Computed values

formula & space group & case & method & remark & result \\
\hline
MnRu$_{4}$Pb$_{3}$ & I4/mmm & (001) in-plane biaxial strain of +1.6% & DFT-PBEsol & - & magnetic moment 0.00 μB/atom \\
PbCd$_{3}$Se$_{2}$S$_{2}$ & P1 & P1-ordered, unlike-pair fraction 68% & DFT (r2SCAN) & doubtful: it includes the strain energy of another functional's geometry & energy relative to the Cm order with 64% unlike pairs 6.364 meV/atom \\
HfRh2Al5 & Cm & - & DFT-PBEsol & - & computed band gap 0.00 eV \\
RbKHgTe & F$\bar{4}$3m & - & RPA@r2SCAN & doubtful: it includes the strain energy of another functional's geometry & formation energy -0.90 eV/atom \\